First-principles data

compound & symmetry & method & average electron effective mass [m0] & measured \\
\hline
C$_{12}$H$_{16}$FeN$_{2}$O$_{8}$ & C2/m & r2SCAN+rVV10 & 2.90 & - \\
TlSrBr$_{2}$Cl & Cmcm & r2SCAN+rVV10 & 0.58 & - \\
zinc tin oxide (Zn$_{2}$SnO$_{4}$) & Cmmm & r2SCAN meta-GGA & 0.21 & Zn2SnO4 (Fd-3m): electron mass = 0.23 m_e \\
ZrSe$_{2}$Br$_{2}$ & C2/m & r2SCAN+rVV10 & 0.87 & - \\
VIBr & P2$_{1}$/m & r2SCAN+U+rVV10 & 3.00 & - \\
C$_{5}$H$_{4}$CuO$_{4}$ & P4$_{1}$2$_{1}$2 & r2SCAN+rVV10 & 21.00 & - \\
Cs$_{2}$Sr$_{2}$(CO$_{3}$)$_{3}$ & I2$_{1}$3 & r2SCAN meta-GGA & 1.50 & - \\
K2ScPuS4 & P2/m & r2SCAN+rVV10 & 9.90 & - \\
CH$_{4}$AgClN$_{2}$S & Pbca & r2SCAN+rVV10 & 1.00 & - \\
Na$_{2}$Am(CO$_{3}$)(PO$_{4}$) & P2$_{1}$/m & r2SCAN meta-GGA & 14.00 & - \\
copper magnesium plutonium oxide (CuMgPu$_{2}$O$_{8}$) & Cmmm & r2SCAN meta-GGA & 1.60 & - \\
Sn$_{4}$I$_{7}$Br & P3m1 & r2SCAN+rVV10 & 0.53 & - \\